At the HSEsol level, the (11-20) surface of MnHgTe2 (space group R-3m) (3.8 Å film) (remark: doubtful: this k-mesh is coarse for a metal) shows a VBM depth below vacuum of 5.64 eV.
At the r²SCAN+D3(BJ)-ATM level, a (001) slab of SrPO3F (space group P2_1/c) (10.3 Å film) shows a VBM depth below vacuum of 7.11 eV.
At the DFT-PBEsol level, a (100) slab of wurtzite-derived BeSiN2 (12.4 Å film) shows a VBM depth below vacuum of 5.82 eV.
At the BLYP level, the (100) surface of Ca2CdAsSb (space group Cmc21) (8.8 Å film) shows a VBM depth below vacuum of 3.45 eV.